Simulation summary

Compound  Symmetry  Case  Method  Remark  Static relative permittivity  observed
Au₂Cs₄PSb  Amm2  -  PBEsol  doubtful  14.5  -
As₂O₃  P31c  at 10 gigapascals  PBEsol  doubtful: two programs disagree under PBEsol  21.6  As2O3 (senarmontite type, Fd-3m) at ambient pressure: static permittivity = 3.3
GaCa₂IO₆  R3  -  PBEsol  -  11.3  -
KAcSe₂  R3̄m  ε_biax = -2% in the (0001) plane  PBEsol  -  11.6  -